Within HISS, a neutral vacancy on the zirconium sublattice (V(Zr)) in ZrNiCu4 (F-43m) (24-site supercell) is found to have an electronic density of states near the Fermi level (within about 0.4 eV) of 0.374 states/eV per atom. A neutral Lu vacancy in Lu2AlNbO7 (Cm) (33-atom cell) was studied in r²SCAN+D3(BJ), where its total spin moment m_s of the cell equals 3 μB and its highest spin magnetic moment among all atomic sites equals 0.712 μB. Within PET-OMat-S (machine-learned potential), Sr7CaNi4 (P1) is found to have a polycrystalline shear wave velocity of 1.717 km s⁻¹ and a Θ_D (elastic) of 173.2 K. Within HSE06, a sodium atom occupying a strontium lattice site (Na(Sr)) (site 2 of 2) in Sr2CuSi (R3m) (1 out of 26) is found to have a substitutional energy of 0.9 eV. A neutral copper-on-iridium antisite defect (Cu(Ir)) in NbIrCu4 (F-43m) (24-site supercell) was studied in r²SCAN, where its mean outward displacement of first-shell atoms from the defect site equals 0.002 Å and its maximum displacement of a host atom from its unrelaxed position equals 0.071 Å. Within r²SCAN, the neutral yttrium self-interstitial (Y(i)) in Y3Pt4Ge4 (C2/m) (33-site supercell) is found to have an electronic density of states near the Fermi level (within about 0.4 eV) of 0.351 states/eV per atom. The (11-20) surface plane of CoPt2Ni2Si4 (P3m1) (7.8 Å thick) was studied in HSE06, where its electronic density of states near the Fermi level (within about 0.2 eV) equals 0.376 states/eV per atom. Within LDA, a substitutional scandium dopant (Sc(Fe)) in ferrite (iron) (1 out of 32) is found to have an electronic density of states near the Fermi level (within about 0.4 eV) of 1.051 states/eV per atom, a degree of spin polarisation around E_F of 21.22 %, a total spin moment m_s of the cell of 67.15 μB and a highest spin magnetic moment among all atomic sites of 2.210 μB. Within r²SCAN, an aluminum atom occupying a chromium lattice site (Al(Cr)) in MgCoCrS4 (Imma) (1 out of 4) is found to have a total spin moment m_s of the cell of 9 μB and a highest spin magnetic moment among all atomic sites of 2.855 μB. Within GGA-PBEsol, Ca2H3F (Pmc21) (remark: doubtful) is found to have a harmonic average of the effective mass of holes over crystal directions of 2.378 mₑ. TaNb2Co9 (R-3m) was studied in GGA-PBEsol, where its ΔH_f equals -0.2 eV atom⁻¹. Within GGA-PBEsol, PtCd4 (I4/m) is found to have a ΔH_f of -0.2 eV atom⁻¹.